Computed values

| Compound | Space group | Case | Functional | Remark | Result |
|---|---|---|---|---|---|
| amorphous oxide with a metal composition of In:Ga:Zn = 10:1:1 | - | In atom (bonded to 5 O; to 6 O without the defect; 2.29 Å from the defect) at an O vacancy (charge 0; the missing O was bonded to 3 In; nearest metals In at 1.8 Å, In at 2.3 Å, In at 2.3 Å, In at 3.1 Å and In at 3.6 Å) | HSE06 on r2SCAN geometries | such values missed their lab check, which had only other elements; a learned potential made the glass; it may ionize in a larger cell | C_Q(¹¹⁵In) 363 MHz |
| hydroxylated monoclinic HfO2(-111) with 2.3×10¹⁴ cm⁻² terminal and 2.3×10¹⁴ cm⁻² bridging OH groups | - | reaction O-H* + ZnEt2 → O-ZnEt* + C2H6 (first ligand exchange), 1.31 nm² cell | HSE06-D3(BJ)//r2SCAN+rVV10 | not checked against measurements | E_ads of the unreacted molecule (negative = bound) -1.62 eV; reaction energy from separated reactants to separated products -1.50 eV; reaction energy at the most stable site found, from separated reactants to separated products -1.83 eV; reaction energy from separated reactants to adsorbed products, before desorption -1.92 eV; desorption energy of the gas-phase product 0.42 eV |
| In3AlAs4 | P-43m | Si on Al's site, an ordered alloy | r2SCAN+rVV10 with HSE06 band edges + a hydrogenic model with r2SCAN's band mass | spin-orbit coupling matters here, and is left out; this method missed its lab check | (0/+1) level relative to the valence band maximum 1.03 eV; (0/+1) level's depth below the conduction band minimum 0.00 eV |
| amorphous oxide with a metal composition of In:Ga:Zn = 1:3:2 | - | O atom (bonded to 2 Ga and 1 Zn; 3.42 Å from the defect) at an O vacancy (charge +2; the missing O was bonded to 1 In, 1 Ga and 1 Zn; nearest metals In at 2.2 Å, Ga at 2.5 Å, Zn at 2.7 Å, Zn at 3.0 Å and Ga at 3.8 Å) | r2SCAN meta-GGA | such values missed their lab check; a learned potential made the glass; includes a lasting rearrangement of the glass | ¹⁷O quadrupole coupling C_Q (eQV_zz/h) 3.51 MHz; electric-field-gradient (EFG) asymmetry η 0.53 |
| a-SiO2 slab with 4.1 surface OH per nm² | - | reaction O-[C4H12NSi]* + Hf(NEtMe)4 → O-Hf(NEtMe)3* + [C4H12NSi]NEtMe (Hf(NEtMe)4 = tetrakis(ethylmethylamido)hafnium) at a full inhibitor layer of bis(dimethylamino)dimethylsilane (bound by SiMe2(NMe2)2 + H* → SiC4H12N* + C2H7N; 2.1 per nm²), 1.45 nm² cell, gas at 10 Pa | transition-state theory on HSE06-D3(BJ)//r2SCAN+rVV10 | not checked against measurements; an unconfirmed saddle; one patch of a glass that a learned potential made; the slab has a lower form; with estimated vibrations | log10 k_fwd (k_fwd in s⁻¹, adsorbed reactant) at 250 °C -15.9 |
| H_i near the SiO2/Si0.75Ge0.25(001) interface, Si0.75Ge0.25 strained to Si | - | 1.9 Å into the amorphous SiO2 from interface 2, bonded to 1 O at charge +1, bonded to 1 Si at charge -1, Fermi level at the VBM of Si0.75Ge0.25, against H2 molecules | HSE06 hybrid DFT | one site in one model; a lower state of another sort isn't counted; the H stays a proton, with its electrons on the stack's own atoms; not checked against measurements | formation energy (q = 0) 1.50 eV |
| zinc-blende Ge0.5Si0.5 | - | point defect Bi_Si, ordered model, charge +1, no free-carrier scattering, 1e20 defects/cm³ | HSE06 (partly with r2SCAN force constants) + T-matrix and Boltzmann transport | the same calculation in r2SCAN missed its lab check on dopants that give free carriers; from a small supercell, whose images affect the defect strongly; the real, disordered material conducts heat much less well | ⟨τ_ph-def⁻¹⟩ at 0.5 THz (IFC perturbation only) 0.0021 ns⁻¹; ⟨τ_ph-def⁻¹⟩ at 1 THz (IFC perturbation only) 0.039 ns⁻¹; ⟨τ_ph-def⁻¹⟩ at 1.5 THz (IFC perturbation only) 0.29 ns⁻¹; ⟨τ_ph-def⁻¹⟩ at 2 THz (IFC perturbation only) 2.1 ns⁻¹; ⟨τ_ph-def⁻¹⟩ at 3 THz (IFC perturbation only) 55 ns⁻¹; ⟨τ_ph-def⁻¹⟩ at 4 THz (IFC perturbation only) 25 ns⁻¹ |
| the gas-phase dissociative ionization e⁻ + AlF3(OMe2) → AlF3 + Me2O⁺ + 2 e⁻ | - | - | B2GP-PLYP-D3(BJ)//ωB97X-D3(BJ) | not checked against measurements | 0 K thermochemical threshold energy 11.36 eV |
| amorphous oxide with a metal composition of In:Ga:Zn = 2:1:2 | - | O atom (of a hydroxyl; neighbours In at 2.16 Å (which has 6 O), In at 2.31 Å (6 O); H at 0.969 Å; 0.97 Å from the defect) at interstitial H (charge +1; as a hydroxyl; nearest metals In at 2.6 Å, In at 2.7 Å, Zn at 2.7 Å, Zn at 2.8 Å and Zn at 3.0 Å) | r2SCAN with half a core hole | such values missed their lab check; a learned potential made the glass | oxygen K-edge absorption threshold shift ΔE relative to the same atom in the absence of the defect 2.08 eV; defect-induced shift of the same atom's O K-edge absorption centroid 1.26 eV |
| two-atom system of uncharged P and Ir in free space | - | lowest electronic state found, spin-unrestricted | scalar-relativistic r2SCAN | - | twice the total spin projection (2S_z) at 0.6 Å 2; twice the total spin projection (2S_z) at 0.7 Å 2; twice the total spin projection (2S_z) at 0.8 Å 2; twice the total spin projection (2S_z) at 0.9 Å 2; twice the total spin projection (2S_z) at 1 Å 2; twice the total spin projection (2S_z) at 1.1 Å 2 |
| gas-phase reaction Mn(MeCp)(CO)3 + NH3 → Mn(NH2)(CO)3 + MeCpH | - | - | ωB97M-V//PBE0-D3(BJ) | not checked against measurements | ΔH(298 K) of reaction 243.1 kJ/mol; reaction Gibbs free energy at 298 K and 1 bar 227 kJ/mol; reaction Gibbs free energy at 500 K and 1 bar 216 kJ/mol; reaction Gibbs free energy at 700 K and 1 bar 203 kJ/mol |
| two-atom system of uncharged Te and Lu in free space | - | lowest electronic state found, relative to the separate atoms | scalar-relativistic ωB97M-V | not checked against measurements | interaction energy at a separation of 1.5 Å 37.58 eV; interaction energy at a separation of 1.6 Å 25.11 eV; interaction energy at a separation of 1.8 Å 9.820 eV; interaction energy at a separation of 2 Å 2.102 eV; interaction energy at a separation of 2.2 Å -1.659 eV; interaction energy at a separation of 2.4 Å -3.246 eV |
| Br-atom loss on electron ionization of gaseous GeF3Br (products: GeF3⁺ + Br + 2 e⁻) | - | - | PBE0-D3(BJ)//ωB97X-D3(BJ) | not checked against measurements | 0 K thermochemical threshold energy 13.51 eV |
| reaction Ti(N(CH3)2)3(Cp)* → Ti(cyclo[CCHCHCHCH])(N(CH3)2)3* + H* on Si-terminated C54-TiSi2(111) | - | - | r2SCAN+rVV10//rev-vdW-DF2 | the same calculation in rev-vdW-DF2 missed its lab check; the surface itself rearranges; no saddle, as the path falls straight to the products | maximum energy along the proposed reaction path, relative to the adsorbed reactant 1.15 eV; energy of the highest point on the proposed path relative to the gas-phase reactant -0.21 eV |
| the gas-phase ligand exchange WF6 + Al(N(CH3)2)3 → W(N(CH3)2)F5 + Al(N(CH3)2)2F | - | - | transition-state theory with Eckart tunneling on ωB97M-V//ωB97X-D3(BJ) | not checked against measurements; overstated, as the saddle lies below the reactants | log10 P_rxn (per collision, T = 100 °C, high-pressure limit) -5.6; log10 P_rxn (per collision, T = 200 °C, high-pressure limit) -5.6; log10 P_rxn (per collision, T = 300 °C, high-pressure limit) -5.5; log10 P_rxn (per collision, T = 400 °C, high-pressure limit) -5.5 |
| aqueous conversion of [Ta(CH4N2O)(OH)5] (octahedral, singlet, ligand bound by 1 carbonyl O) to [TaO(CH4N2O)(OH)3] (trigonal bipyramidal, singlet, ligand bound by 1 carbonyl O) | - | balanced by liquid water; ligand, in any protonation state: urea | PBE0-D3(BJ)/SMD//B3LYP-D4 with no outer waters | not checked against measurements | standard ΔG at 25 °C 3.2 kJ/mol |
| 2H-MoS2 | - | point defect W_i | DD-RSH-CAM | a lower state may be missing; spin-orbit coupling matters here, and is left out; less sure for a partly filled d or f shell; a charge may not be stable; this method missed its lab check | (+1/+2) level relative to the valence band maximum 0.75 eV; (+1/+2) level's depth below the conduction band minimum 0.71 eV; (0/+1) level relative to the valence band maximum 0.94 eV; (0/+1) level's depth below the conduction band minimum 0.53 eV; (-1/0) level relative to the valence band maximum 1.17 eV; (-1/0) level's depth below the conduction band minimum 0.29 eV |
| gas-phase electron-impact dissociative ionization e + Mo(CO)3(PH3) → Mo(CO)3⁺ + PH3 + 2e | - | - | ωB97M-V//ωB97X-D3(BJ) | not checked against measurements; far from the other functionals | 0 K thermochemical threshold energy 8.93 eV |
| monoclinic HfO2(010) sandwiched between TiN(001) electrodes with an excess of 3.7 O atoms/nm² | - | added O atom (bonded to 6 Ti at 2.17 to 2.22 Å; 4.2 Å into the electrode from the electrode's outer plane) at O on N's site (4.2 Å into the electrode from the electrode's outer plane) in a stack | r2SCAN ΔSCF | atoms' shifts narrowly missed their lab check; one small model of the interface; the shift's zero is unsure by a few tenths of an eV; includes this model's interface dipole | O 1s BE shift (zero at the mean line of defect-free monoclinic HfO2(010), 3–5.5 Å from the metal) 0.50 eV |
| gaseous Ga(PH3) | - | name: (phosphine)gallium | ωB97X-D3(BJ) | - | Hirshfeld charge on Ga -0.09 e; net charge on coordinated phosphine from Hirshfeld population analysis 0.09 e; Hirshfeld spin population ρ_spin(Ga) 0.80; Hirshfeld spin population of the coordinated phosphine 0.20 |
| indium zinc oxide (amorphous, 1 In per 3 Zn) | - | In atom (bonded to 6 O; 2.21 Å from the defect) at an O vacancy (charge +2; the missing O was bonded to 4 In; nearest metals In at 2.2 Å, In at 2.5 Å, In at 2.6 Å, In at 2.6 Å and Zn at 2.9 Å) | LAK on r2SCAN geometries | such values missed their lab check, which had only other elements; a learned potential made the glass | C_Q(¹¹⁵In) 316 MHz |
| Ta-site Ru in amorphous Ta36Si14N50 | - | mean over sites | PBEsol on r2SCAN geometries | not checked against measurements; a learned potential made the glass; only 1 site gave a value | substitution energy relative to bulk Ru and bulk Ta 0.97 eV |
| *CHCHCHCHC + *O → *CHCCHCHC + *OH on Ru(10-11) | - | - | rev-vdW-DF2 | - | breaking C-H bond distance at the TS 1.46 Å; H···O distance in the TS geometry (bond making) 1.40 Å; abs(ν_imag) at the TS, rigid slab 1608 1/cm; net Bader charge of the adsorbate at the transition state -1.74 e; zero-point vibrational energy correction to the forward reaction barrier -0.18 eV |
| indium gallium oxide (amorphous, 1 In per 1 Ga) | - | O atom (neighbours In at 2.09 Å (which has 6 O), In at 2.11 Å (6 O), In at 2.24 Å (5 O), In at 2.26 Å (6 O); 3.19 Å from the defect) at an O vacancy (charge +2; the missing O was bonded to 1 In and 2 Ga; nearest metals Ga at 1.9 Å, In at 2.5 Å, Ga at 2.7 Å, In at 3.4 Å and Ga at 3.5 Å) | LAK ΔSCF on r2SCAN geometries | not checked against measurements; a learned potential made the glass; includes a lasting rearrangement of the glass; without the cell's charged background, about 0.2 eV higher per unit of positive charge | O 1s core-level shift (CLS) from the mean O binding energy in the pristine film 0.08 eV |
| non-crystalline AlOF | - | reaction Al* + 3 F* + 2 Al(CH3)3(g) → Al vacancy + 3 AlF(CH3)2(g) at a top Al atom (originally bonded to 4 F and 2 O), in a rebuilt form of the surface, 1.39 nm² cell | rev-vdW-DF2//r2SCAN+rVV10 | r2SCAN+rVV10 missed its lab check on which materials etch; one site of one small amorphous model | overall energy of reaction per atom etched 4.09 eV |
| cubic Sc2O3 | - | point defect Hf_Sc, on the 24d site with 6 O neighbours at a mean 2.12 Å, with the pure elements as reservoirs | rev-vdW-DF2 with HSE06 band edges | not checked against measurements | formation energy with the Fermi level at midgap -0.27 eV; equilibrium charge state for a mid-gap Fermi level 1 e |
| dissociative electron attachment to gas-phase NiBr producing Ni⁻ and Br | - | - | PBE0-D3(BJ)//ωB97X-D3(BJ) | not checked against measurements; includes a large, rough spin-orbit shift | 0 K thermochemical threshold energy 2.30 eV |
| cubic intermetallic Al3Sc | Pm-3m, #221 | Cl at a vacancy trap on the Al sublattice, Cl next to 8 Al and 4 Sc | r2SCAN meta-GGA | rough, from a coarse k-mesh | V_rel 9.3 Å³ |
| two-atom system of uncharged As and Tc in free space | - | lowest electronic state found, head-on collision, by centre-of-mass energy | scalar-relativistic MP2 | not checked against measurements | r_min at 1 eV 1.759 Å; r_min at 3 eV 1.690 Å; r_min at 10 eV 1.545 Å; r_min at 30 eV 1.355 Å; r_min at 300 eV 0.861 Å; r_min at 1000 eV 0.623 Å |
| amorphous In-Ga-Zn oxide (In:Ga:Zn = 1:1:4) | - | Zn atom (bonded to 5 O; to 4 O without the defect; 2.70 Å from the defect) at interstitial H (charge -1; as a hydroxyl; nearest metals In at 2.5 Å, Zn at 2.7 Å, Zn at 2.7 Å, Zn at 2.7 Å and Zn at 2.7 Å) | HSE06 on r2SCAN geometries | such values missed their lab check; a learned potential made the glass; metals trap two of the electrons, and in HSE06 such forms are almost never as stable as charge +1; includes a lasting rearrangement of the glass | ⁶⁷Zn quadrupolar coupling constant C_Q -14.2 MHz |
| gaseous C7F8 | - | name: octafluorotoluene | binary-encounter-Bethe (BEB) theory on Hartree-Fock orbitals with an ωB97M-V threshold | not checked against measurements | total ionisation cross section σ_ion for 12 eV electrons 0.274 Å²; total ionisation cross section σ_ion for 15 eV electrons 0.840 Å²; total ionisation cross section σ_ion for 20 eV electrons 2.12 Å²; total ionisation cross section σ_ion for 30 eV electrons 6.66 Å²; total ionisation cross section σ_ion for 50 eV electrons 12.5 Å²; total ionisation cross section σ_ion for 70 eV electrons 15.2 Å² |
| rhombohedral perovskite LaAlO3 | - | V_O-V_Al pair, charge -1, atom: Al with 6 O at 1.82 to 1.92 Å, 3.8 Å from the defect | PBEsol ΔSCF on r2SCAN geometries | such values missed their lab check, which had only other elements | ΔBE(Al 2p) vs. defect-free bulk -0.42 eV |